Computed values

crystal, space group, case, functional, remark, result
CuAu-I ordered InGaAs2, "P-4m2, #115", "Ga vacancy complexed with an As vacancy, In and Ga in alternate (001) planes (the real alloy is mostly random), charge -2, atom: In with 3 As at 2.69 to 2.76 Å and 1 In at 3.02 Å, 2.1 Å from the defect", DFT (r2SCAN), the vacancy's electrons may be shared out unevenly, QTAIM atomic charge of In in the ground state 0.52 e; In Bader charge variation ΔQ with respect to the perfect lattice -0.19 e
an O vacancy with added 2 F near the interface of amorphous HfO2 on amorphous InGaZnO4, -, 6.3 Å into the amorphous InGaZnO4 from interface 1, hybrid DFT (HSE06), one site in one model; a nearby site is lower; a lower state of another sort isn't counted; a lower structure may be missing; not checked against measurements, "Eb relative to 2 free F atoms (positive if bound), EF at the VBM of a-InGaZnO4 3.83 eV; binding energy against dissociation into 2 free F atoms (positive = bound), at EF = EV + Eg/2 of amorphous InGaZnO4 6.46 eV"
α-cristobalite SiO2(101) surface with 4.9 single silanol groups per nm², -, "C atom (in C13H17HfO4; bonded to H, O and 2 C) of the adsorbed product of the step O-Hf(MeCp)2(OMe)* + O3 → O-Hf(MeCp)(OMe)(MeCpO3)* (earlier: Hf(MeCp)2Me(OMe) binds at O-H and loses Me as CH4), adsorbed at an areal density of 0.61/nm²", PBEsol ΔSCF on r²SCAN+rVV10 geometries, not checked against measurements; the product may have lower forms, "core-level C 1s binding-energy shift (relative to C bonded to H, 2 C and Hf in gaseous Hf(MeCp)2Me(OMe), 1.42, 1.42 and 2.50 Å from its heavy neighbours) 1.95 eV"
gas-phase electron-impact dissociative ionization e + GeF3Br → GeF3⁺ + Br + 2e, -, -, ωB97M-V//ωB97X-D3(BJ), not checked against measurements, thermochemical threshold at 0 K 13.41 eV
Σ3 (112)[1-10] symmetric tilt grain boundary of CsCl-structured RuAl with substitutional Ru on Al sites, -, GB solute coverage = 1.15 atoms nm⁻², RPBE, not checked against measurements, "segregation energy at the most favourable site relative to the corresponding bulk RuAl site, negative if bound -1.08 eV"
"In-doped layered hexagonal Al0.67Sc0.33N (4.17% of cation sites, layers held flat)", -, "zero stress, one Al30Sc16In2N48 special quasirandom structure (SQS)", r²SCAN+rVV10, not checked against measurements, unit-cell dimension a 3.446 Å; c 4.317 Å
free pair of neutral carbon and manganese atoms, -, "pair energy minus the sum of the isolated-atom energies, lowest state found", scalar-relativistic MP2, not checked against measurements, interatomic potential at 0.8 Å 52.00 eV; interatomic potential at 0.9 Å 27.17 eV; interatomic potential at 1.2 Å 1.613 eV; interatomic potential at 1.3 Å -1.250 eV; interatomic potential at 1.4 Å -3.023 eV
CCHCHCO* → CHCHC* + CO* on Ru(0001), -, -, optB88-vdW//rev-vdW-DF2, not checked against measurements, "surface reaction energy ΔE, each adsorbate in its own cell -0.36 eV"